| Formula | Symmetry | Functional | Remark | Highest phonon wavenumber at q = 0 (without LO–TO splitting) [cm⁻¹] |
|---|---|---|---|---|
| GeHfO4 | P-42_1m | DFT-PBEsol | without LO-TO splitting | 812 |